First-principles data

Within SevenNet-0 (machine-learned potential), a trigonal AgAuPdSn(112̄0) slab in No. 156 (slab thickness = 6.2 Å) is found to have a surface energy of 0.59 J/m2.